monoclinic CH3F (P2_1/c, #14), at 4 GPa by GW (G₀W₀@r2SCAN) (remark: doubtful: the cells may differ in a second way, such as a distortion that only some of them made, so their differences needn't come from the stated change) → calculated bandgap 11.26 eV
orthorhombic Ti3Ni2Pt3Co (Imm2, #44) by r2SCAN → density 11.39 g/cc, average distance from each atom to its closest neighbor 2.459 Å, unit-cell edge length a 2.793 Å, lattice parameter b 4.468 Å, c-axis length 21.14 Å, mean Ti-site bond distance (CN = 11) 2.694 Å
monoclinic AlCd2AgS4 (C2, #5) by r2SCAN → volume per atom 23.2 A^3/atom
monoclinic VMo3S2Se6 (Pm, #6), biaxially strained by +2.4% in the (001) plane by PBEsol+DMFT → largest screened d-shell local moment in the paramagnetic phase 0.404 Bohr magnetons, largest instantaneous d-shell magnetic moment 1.850 Bohr magnetons, quasiparticle mass renormalisation 1.294
trigonal TiNi (P31m, #157), +1% axial strain in the [0001] direction by PET-OMat-S (machine-learned potential) → strain energy per atom 0.356 meV per atom, uniaxial stress (tension positive) 0.855 GPa
TmMg3 (Pm-3m) by HISS → calculated bandgap 0.00 eV
tetragonal Ag3Cr (I4/mmm, #139) by r2SCAN → vt (polycrystal) 1.971 km s⁻¹, elastic-constant Debye temperature TD 256.1 K
orthorhombic SnNi5 (Cmmm, #65) by OFR2 (remark: doubtful: it includes the strain energy of another functional's geometry) → E_form -0.07 eV/atom
monoclinic niobium diarsenide (C2/m, #12), biaxially strained by -1% in the (100) plane by PBEsol → strain energy per atom 3.210 meV per atom, direction-averaged in-plane stress σip (positive for tension) -2.789 GPa
rock-salt beryllia by PBEsol → electron effective mass m* 0.44 m_e
cubic Ag9NTe3 (Pm-3m, #221) by PET-MAD-S 1.6 (machine-learned potential) → shear modulus (VRH average) 9.63 GPa, Hill-averaged Young's modulus 27.48 GPa, elastic constant C11 69.20 GPa, elastic constant C12 59.12 GPa, elastic constant C44 14.84 GPa, polycrystalline Poisson's ratio ν (Hill average) 0.427
monoclinic Pb3Ru2La3 (C2/m, #12) by MS-B86bl → DOS near EF (about ±0.2 eV) 0.591 states/eV per atom